First-principles data

An O atom (bonded to 1 Ga and 3 Zn; to 1 Ga and 2 Zn without the defect; 3.88 Å from the defect) at interstitial H (charge -1; as H on metal; nearest metals Ga at 1.6 Å, Zn at 1.7 Å, Zn at 2.8 Å, Ga at 3.1 Å and Zn at 3.4 Å) in gallium zinc oxide (amorphous, 1 Ga per 2 Zn) was studied in HSE06 on r²SCAN geometries (remark: such values missed their lab check; a learned potential made the glass; usually not the lowest form at this charge; includes a lasting rearrangement of the glass), where its ¹⁷O quadrupole coupling C_Q (eQV_zz/h) equals -4.00 MHz.
The Os_Hf defect in monoclinic HfO2 (charge -3, spin 1/2, about C1 symmetry, nucleus: Hf with 7 O at 2.05 to 2.21 Å, 3.52 Å from the atom with the most spin, mean of 2 alike) was studied in DD-PBE0 on HSE06 geometries (remark: hardly checked against measurements for such a metal; this charge is never the stable one; the isotropic part lacks core polarization), where its A_iso(¹⁷⁷Hf) equals 9.41 MHz and its axial part (A∥ − A_iso)/2 of the ¹⁷⁷Hf hyperfine tensor equals 0.62 MHz.
One Ne atom in amorphous Al3O3N (at one cell's bottleneck, in a ring of 5 Al, 1 N and 4 O atoms, centred 1.07 Å from the nearest atom of the undisturbed glass, closest contact Ne to Al 2.10 Å) was studied in r²SCAN on r²SCAN+rVV10 geometries (remark: not checked against measurements; a learned potential made the glass; bonds of the glass change), where its activation energy for permeation, from the gas phase to the top of the easiest path through the glass equals 3.15 eV and its energy barrier for diffusion along the easiest path through the glass (highest point minus lowest-energy site) equals 2.40 eV.
aluminum and vanadium co-doped ZrO2, monoclinic P21/c polymorph, 3.12% and 3.12% of cation sites respectively (σ = 0, single SQS configuration, Zr30AlVO64) was studied in r²SCAN (remark: not checked against measurements), where its shortest lattice parameter of the pseudocubic cell equals 5.141 Å, its length of the middle pseudocubic axis equals 5.166 Å and its largest pseudocubic lattice parameter equals 5.358 Å.
A Cl atom (in Cl3Si; bonded to Si; one of 3 alike) of the adsorbed product of the step Ge-H* + SiCl4 → Ge-SiCl3* + HCl on Ge(100)-(2×1) with two H atoms per dimer, one at each end (adsorbed at an areal density of 0.78/nm²) was studied in PBEsol ΔSCF on r²SCAN+rVV10 geometries (remark: its lab check passed, but had no case like this; the product may have lower forms), where its binding energy E_b of the chlorine 2p3/2 level with respect to the vacuum level of the surface without adsorbates (calibrated to one measured line) equals 204.28 eV.
gaseous Cu(nacnac)(CNMe)⁺ (doublet, cation of: (N,N'-dimethyl-2,4-pentanediiminato)(methyl isocyanide)copper) was studied in ωB97X-D3(BJ), where its Cu–N interatomic distance (central atom to ligand) equals 2.009 Å, its Cu–C interatomic distance (central atom to ligand) equals 1.887 Å, its ∠C–Cu–N equals 132 deg and its N–Cu–N angle equals 97 deg.
interstitial O near the Si(001)/HfSiO4 interface (0.8 Å into the Si from interface 2, the lower (001) face of Si against HfSiO4, bonded to 2 Si at charge 0, bonded to 1 Hf + 1 Si at charge -2, Fermi level at the VBM of Si, against O2 molecules) was studied in r²SCAN (remark: one site in one model; its depth differs with its charge; not checked against measurements), where its formation energy, charge state -1 equals -1.61 eV.
The Au_Si–Al_Si center in Si (ground-state configuration in each charge state) was studied in r²SCAN, where its lowest eigenvalue of the elastic dipole tensor in charge state -1, with the Fermi level at the VBM (positive for lattice expansion) equals -4.7 eV, its intermediate principal value of the elastic dipole tensor (positive = expansive) for charge state -1, Fermi level at the VBM equals 4.4 eV and its P_max(q = -1, E_F = E_VBM), largest eigenvalue of the elastic dipole tensor (positive = expansion) equals 12.5 eV.
Within harmonic transition-state theory on rev-vdW-DF2, the reaction AlH(CH3)2* → Al(CH3)2* + H* on Al/Co-terminated CoAl(110) precovered with 6.6 CO per nm² (0.91 nm² cell) (remark: this method missed its lab check on clean surfaces' barriers; only an estimate, as no saddle converged) is found to have a log10 of the forward rate coefficient in s⁻¹ at 200 °C of 10.8, a log10 of the forward rate coefficient in s⁻¹ at 300 °C of 11.1, a log10 of the forward rate coefficient in s⁻¹ at 400 °C of 11.3, a log10 of the backward rate constant in site⁻¹ s⁻¹ at 300 °C and unit coverages of 8.3 and a log10 of the reactive sticking coefficient at 300 °C, neglecting site blocking by the layer of 0.0.
Within PBEsol ΔSCF on r²SCAN geometries, the Cu_i–Ga_Si center in quartz (SiO2) (P3221, no. 154) (charge 0, atom: Ga with 4 O at 1.77 to 1.87 Å, part of the defect) (remark: such values missed their lab check, which had only other elements) is found to have a ΔE_B(Ga 2p) relative to Ga_Si (q = -1) of 1.39 eV.
the formation of ScBr* and Br* from adsorbed ScBr2 on (010)-oriented ScSi with Sc/Si surface termination (Miller indices for c < a < b) was studied in r²SCAN+rVV10//rev-vdW-DF2 (remark: the same calculation in rev-vdW-DF2 missed its lab check), where its reaction barrier measured from the adsorbed reactant equals 1.23 eV.
An ordered monolayer of the carboxylic acid C3H6O2 (R-COOH → RCOO* + ½ H2, R = ethyl) on unmodified rhodium (111) was studied in r²SCAN+rVV10 on rev-vdW-DF2 geometries (remark: not checked against measurements; a small difference, which magnifies errors), where its energy change per molecule added on taking the packing density from 4.02 to 4.60 per nm² (negative if energy is released) equals -1.4 eV and its energy change per molecule added on taking the packing density from 4.60 to 5.36 per nm² (negative if energy is released) equals -1.2 eV.
Within CCSD(T)//ωB97X-D3(BJ), the ligand redistribution Ga(C2H5)3(g) + GeH4(g) → GaH(C2H5)2(g) + GeH3CH2CH3(g) (remark: not checked against measurements) is found to have a ΔH_r(T = 298 K) of 2.3 kJ mol⁻¹.
Within RPBE//rev-vdW-DF2, (CH3)2NNH2(ad) on an Ir(111) slab preloaded with 1.9 C5H4Et groups per nm² (surface cell area 1.61 nm²) (remark: the same calculation in rev-vdW-DF2 missed its lab check on clean surfaces; the clean surface's cell may differ in width) is found to have a ΔΔE_ads vs. clean surface (positive = weaker binding) of 0.42 eV.
The O atom (of those within 4 Å) whose 1s level changes most at an O vacancy (charge 0) in amorphous InGaZnO4 of low density (5.24 g/cm³) was studied in LAK on r²SCAN geometries (remark: such values missed their lab check; a learned potential made the glass; some sites aren't minima in HSE06; some sites include a lasting rearrangement of the glass), where its mean absolute nuclear quadrupole coupling constant C_Q of oxygen-17 across 33 sites equals 3.82 MHz, its ¹⁷O C_Q magnitude (min of 33 sites) equals 1.13 MHz, its 33-site maximum of the magnitude of C_Q = eQV_zz/h for O-17 equals 5.73 MHz and its ¹⁷O NQCC (C_Q) magnitude scatter (1σ, N = 33 sites) equals 1.38 MHz.
Within ωB97M-V//ωB97X-D3(BJ), the reaction of WCl5I with HI to form WCl4I2 and HCl in the gas phase (remark: this method missed its lab check on transition metals' reaction enthalpies) is found to have a ΔH_r(T = 298 K) of 11.9 kJ mol⁻¹, a reaction Gibbs energy Δ_rG at 100 °C and 1 bar of 14.1 kJ mol⁻¹, a reaction Gibbs energy Δ_rG at 200 °C and 1 bar of 14.9 kJ mol⁻¹, a reaction Gibbs energy Δ_rG at 300 °C and 1 bar of 15.8 kJ mol⁻¹ and a reaction Gibbs energy Δ_rG at 400 °C and 1 bar of 16.6 kJ mol⁻¹.
An O atom (bonded to 4 Zn; 3.56 Å from the defect) at an O vacancy (charge 0; the missing O was bonded to 1 In and 3 Zn; nearest metals Zn at 1.5 Å, Zn at 2.0 Å, Zn at 2.4 Å, In at 2.5 Å and Zn at 3.1 Å) in amorphous In-Zn oxide (In:Zn = 1:5) was studied in LAK on r²SCAN geometries (remark: such values missed their lab check; a learned potential made the glass), where its ¹⁷O quadrupole coupling C_Q (eQV_zz/h) equals -1.52 MHz.
The reaction O-H* + O-ZnEt* → (O)2Zn* + C2H6 (later ligand exchange; following O-H* + ZnEt2 → O-ZnEt* + C2H6; the grafted Zn is bonded to one O and two OH of the surface) on hydroxylated β-Ga2O3(010), with 5.8 terminal OH and 5.8 bridging OH per nm² (1.37 nm² cell) was studied in HSE06-D3(BJ)//r²SCAN+rVV10 (remark: r2SCAN+rVV10 missed its lab check on barriers; a higher saddle may lie on the way), where its energy barrier equals 1.32 eV and its reverse barrier height with respect to the products in their adsorbed state equals 1.67 eV.
Within binary-encounter-Bethe (BEB) theory on G0W0 levels//ωB97X-D3(BJ), gaseous CuMe2 (name: dimethylcopper) (remark: not checked against measurements) is found to have a maximum total ionisation cross section by electron impact of 10.0 Å² and a peak position of the electron-impact ionization cross section of 92 eV.
C2H2* on Al-terminated NiAl(100) was studied in detailed balance with unit sticking on RPBE//rev-vdW-DF2 (remark: the same calculation in rev-vdW-DF2 missed its lab check on binding energies), where its log10 of the rate constant for desorption in s⁻¹ at 200 °C equals -9.6, its log10 of the rate constant for desorption in s⁻¹ at 300 °C equals -5.0 and its log10 of the rate constant for desorption in s⁻¹ at 400 °C equals -1.7.
The band of the O-H stretch of hydrogen-bonded OH bonded to two Al (one mode per cell) at the reacting site after the step O-H* + RuCp2 → O-Ru(C5H5)* + CpH on hydroxylated (0001) surface of α-Al2O3 at a bridging OH coverage of 15.3 nm⁻² (cell area 1.4 nm²) was studied in r²SCAN+rVV10 (remark: such values missed their lab check in r2SCAN+rVV10; the product may have lower forms), where its harm. freq. equals 3751 cm^-1 and its harmonic vibrational frequency upon H-to-D isotopic substitution equals 2729 cm^-1.
An N atom (in C6H18AlN3; bonded to 2 C and Al; one of 2 alike) of reacted Al(NMe2)3 (inserted into a surface Ge-Si bond) on H:Si0.5Ge0.5(100)-(2×1) with both atoms of every dimer singly H-terminated (adsorbed at an areal density of 0.82/nm²) was studied in r²SCAN on r²SCAN+rVV10 geometries (remark: one random arrangement of the alloy; other products may be lower), where its ground-state Bader charge of N equals -1.50 e, its final-state partial charge on N from Bader analysis, including the charge of the core hole equals -1.30 e, its gain in QTAIM electron population of the adsorbate due to the core hole (exaggerates the charge transfer) equals 0.20 and its range (max − min) of N 1s shifts over like atoms in the initial-state approximation equals 0.29 eV.
Zinc diffusing by the vacancy mechanism in Ti2AlC (P63/mmc, no. 194) (Al-site substitutional–vacancy pair, vacancy also on the Al site) was studied in PBEsol on r²SCAN geometries (remark: not checked against measurements; activation energies built on it missed their lab check), where its migration energy in the (001) plane equals 0.88 eV and its peak energy of the highest impurity–vacancy exchange step, measured from the most strongly bound impurity–vacancy pair equals 0.58 eV.
Within DD-PBE0 on HSE06 geometries, the Ga_Zr–C_O center in monoclinic ZrO2 (charge +2, spin 1/2, on the O site with 3 Zr at a mean 2.09 Å, about C1 symmetry, nucleus: Zr with 6 O at 2.02 to 2.28 Å and 1 C at 2.68 Å, 2.68 Å from the atom with the most spin) is found to have an e²qQ/h (⁹¹Zr) of -60.9 MHz and a ∫(ρ↑ − ρ↓) dV over the atom's Voronoi cell of 0.148 electrons.